r2SCAN meta-GGA predicts that Sc2Si3 (Cmcm) has a V/N of 17.3 A^3/atom. r2SCAN meta-GGA predicts that Sr2Al3O6 (I-43m) has a net magnetic moment μ of 0.00 Bohr magnetons per atom. HSE06+D3 predicts that (NO2)8Ag(PF6)7F6 (Cmmm) has a formation energy of -1.72 eV/atom. r²SCAN+rVV10 gives KHgB2CN (Cm) a V/N of 18.4 A^3/atom. r²SCAN+rVV10 predicts that vacancy-ordered double perovskite cesium hexaiodohafnate has a shear modulus of elasticity of 8 GPa and a Young modulus of 19 GPa. r²SCAN+U+rVV10 predicts that CsCu5O3 (R-3m) has a net magnetic moment μ of 0.00 Bohr magnetons per atom. r2SCAN meta-GGA predicts that CsLiBa2TiNb2O10 (C2/m) has a shear modulus of elasticity of 42 GPa and a Young modulus of 104 GPa. r2SCAN meta-GGA gives KPa2ScP4 (R-3m) a volumetric mass density of 5.82 g/cm³, a formation energy with respect to competing phases of 40 meV atom⁻¹ and an electronic density of states at the Fermi level N(EF) of 0.54 per eV per atom. r²SCAN+rVV10 predicts that K5(CN2)2Br (I4/mmm) has an incompressibility of 35 GPa. HSE06 hybrid DFT gives Ca5Cu2Ga2As4S2 (P63mc) a calculated VBM–CBM gap of 0.51 eV. GGA-PBEsol gives the (10-10) facet of Zr3Ta2Ga3C (P63/mcm) a specific surface energy of 2.05 J/m². HSE06, of the electrons alone, at long wavelengths predicts that lanthanum orthotantalate (P2/c) has a refractive index anisotropy (Δn) of 0.109 and a RI of 2.020. a fit to the RPA's screening (on r²SCAN's bands) gives Mg2SeS (Pmmn) an inverse screening length μ of 1.25 Å⁻¹. r²SCAN+rVV10 predicts that the (110) surface of BeSiP2 (Pna21) (remark: may be polar) has a specific surface energy of 1.29 J/m². r²SCAN+D4 predicts that Al2SiS2 (P-3m1) has a volumetric mass density of 2.24 g/cm³ and a formation energy with respect to competing phases of 37 meV atom⁻¹. r2SCAN meta-GGA gives ThZr5C3N3 (P21/m) a V/N of 13.5 A^3/atom.